First-principles data

r2SCAN+rVV10 shifted to the HSE06 gap predicts that rhombohedral Na2PbO6H6 (space group No. 148) has a direct optical absorption onset E_onset at 1 μm⁻¹ of 4.15 eV, a computed onset–gap separation (E_onset − E_gap) of 0.15 eV, a direct optical absorption onset E_onset at 10 μm⁻¹ of 4.68 eV, an absorption coefficient at 589 nm from direct transitions of 0.00 per μm and a theoretical maximum power conversion efficiency of a 0.5 μm thick solar cell from direct absorption of 0.0 %.
r2SCAN+rVV10 predicts that monoclinic Pb2Rb2Te2Se (space group No. 12) has an electric field gradient (EFG) Vzz at rubidium nuclei of 4.90 ×10²¹ V/m², a quadrupole asymmetry parameter for rubidium of 0.47, an unsigned quadrupole coupling constant (QCC) of Rb of 15.8 MHz, a highest NQR transition frequency for Rb of 8.19 MHz, an electric field gradient (EFG) Vzz at lead nuclei of 13.4 ×10²¹ V/m² and a quadrupole asymmetry parameter for lead of 0.62.
r2SCAN gives tetragonal AlIn3Zn4La2 (space group No. 115) a CIELAB lightness L* of 80, a CIELAB a* of 2, a b* (CIELAB color) of 0.00 and a metric chroma C*ab of 2.
r2SCAN+rVV10 gives K2PuS3 (space group C2/m) a Pu–S nearest-neighbor distance of 2.71 Å and a K–S nearest-neighbor distance of 3.02 Å.
r2SCAN gives orthorhombic Al2MnTi3 (space group No. 65) an avg. Bader vol. (Ti) of 11.6 Å^3, an avg. Bader vol. (Mn) of 18.1 Å^3 and an avg. Bader vol. (Al) of 18.5 Å^3.
r2SCAN gives La2Au3Ga (space group Pmm2) an Au–Ga nearest-neighbor distance of 2.59 Å, a closest Au–Au contact distance of 2.80 Å and a La–Au nearest-neighbor distance of 3.20 Å.
r2SCAN gives rhombohedral GaRuCo2Sc4 (space group No. 166) a ρλ along the worst axis of 48.1 ×10⁻¹⁶ Ω m².
r2SCAN+U predicts that triclinic Mn7SnP12O48 (space group No. 1) has a volume per atom of 11.5 Å³ per atom.